Ca2ZrHfO6 (P4mm) / SCAN (remark: doubtful: it includes the strain energy of another functional's geometry) / E_form -3.59 eV per atom
NbWC2 (Pmm2) / r²SCAN / E_form -0.21 eV per atom
RuCoNiGe6 (P3m1) / SCAN (remark: doubtful: it includes the strain energy of another functional's geometry) / E_form -0.17 eV per atom
GeSc2S2Te2 (R3m) / r²SCAN (remark: doubtful: it includes the strain energy of another functional's geometry) / E_form -0.57 eV per atom
ErCoPb (P63mc) / GGA-PBE / E_form -0.19 eV per atom
NaLi2CuS2 (P-6m2) / SevenNet-0 (machine-learned potential) / E_form -0.74 eV per atom
Pb2SrIrO6 (Fm-3m) / DFT-LDA / E_form -1.65 eV per atom
V2MnFe (P4/mmm) / PET-OMat-S (machine-learned potential) / E_form -0.22 eV per atom
Mn3Sn (I4/mmm) / GGA-PBEsol / E_form 0.07 eV per atom
Ag4BN2Cl (P4/mmm) / GGA-PBEsol / E_form 0.22 eV per atom
Ge11C (P3m1) / r2SCAN+D3(BJ) / E_form 0.23 eV per atom
CsK4 (C2/m) / RPBE (remark: doubtful: it includes the strain energy of another functional's geometry) / E_form 0.06 eV per atom